Calculated properties

We ran r2SCAN on the 193Ir Mössbauer spectrum of TiMnRuIr (F4̄3m) and found that its Ir Mössbauer ΔE_Q is 0.37 mm/s, its electric field gradient V_zz at Ir is 2.40 ×10²¹ V/m² and its asymmetry parameter of the electric field gradient at Ir is 0.00.

When the 193Ir Mössbauer spectrum of SrCa₂Ir (Cmcm) is calculated with r2SCAN, the Ir Mössbauer ΔE_Q is 1.25 mm/s, the electric field gradient V_zz at Ir is 7.53 ×10²¹ V/m² and the asymmetry parameter of the electric field gradient at Ir is 0.69.